Simulation summary

Cu<sub>2</sub>SrBaO<sub>4</sub> (P4/mmm) / r2SCAN+U, from the elastic constants / polycrystalline longitudinal sound velocity: 5.84 km/s / shear-wave speed in the polycrystal: 3.35 km/s / elastic Debye temperature: 454 K
SnAlZr<sub>4</sub>C<sub>2</sub> (P-6m2) / r²SCAN / mass density: 6.26 g cm⁻³ / decomposition energy (negative if stable): 33 meV per atom / cohesion energy: 6.42 eV atom⁻¹ / total DOS at the Fermi energy: 0.31 per eV per atom
RbZnPO4 (P21) / r²SCAN / total magnetic moment per atom: 0.00 μB/atom
In<sub>5</sub>La<sub>3</sub>O<sub>12</sub> (Ia-3d) / r2SCAN+rVV10 / bulk modulus: 136 GPa
Cu<sub>2</sub>Pd<sub>3</sub>Li<sub>4</sub> (P-1) / r²SCAN / ρ<sub>ph</sub>(300 K) along the best-conducting direction (r2SCAN, SOC-corrected where applicable): 6.55 μΩ·cm
Hg<sub>5</sub>AgPd<sub>6</sub> (P2/m) / r²SCAN / cell volume per atom: 17.2 A^3/atom
TiDySbO<sub>6</sub> (Pna2<sub>1</sub>) / HSE06 (remark: 4f levels left out) / calculated E<sub>gap</sub>: 4.44 eV
FeTaAs (Pnma) / r2SCAN, for the best-conducting or the mean polarisation / lowest plasmon resonance energy (max-conductivity or avg. polarization): 22.52 eV
Sr5Rh6O18 (Im-3), (110) surface / r²SCAN (remark: perhaps lowered by a distortion) / specific surface energy: 0.99 J m⁻²
TlRbTe (Pnma), gap: G0W0, wavelength: 365, period: 100, width: 30, height: 150 / r2SCAN+U with the gap of G₀W₀@r2SCAN, with independent particles / refractive index n of the film at 365 nm: 3.56 / thin-film extinction coefficient (k) at λ = 365 nm: 0.95
BeMgSe<sub>2</sub> (I-42d), (103) surface plane / r²SCAN / specific surface energy: 0.66 J m⁻²
AlZnAsS (R3m) / r²SCAN / E<sub>f</sub>: -0.80 eV atom⁻¹
RhBiSr<sub>2</sub>O<sub>6</sub> (C2/m) / r²SCAN / E<sub>f</sub>: -1.89 eV atom⁻¹
Ti<sub>3</sub>FeBaNa<sub>2</sub>KSi<sub>4</sub>O<sub>18</sub> (P1) / r2SCAN+U / mass density: 3.59 g cm⁻³ / decomposition energy (negative if stable): 9 meV per atom
Sc3HfN4 (Cmmm) / r²SCAN / mass density: 6.73 g cm⁻³ / decomposition energy (negative if stable): -4 meV per atom / cohesion energy: 6.88 eV atom⁻¹ / total DOS at the Fermi energy: 0.15 per eV per atom
GaAg<sub>2</sub>Ca (Pnma), (101) surface plane / r²SCAN / specific surface energy: 0.84 J m⁻²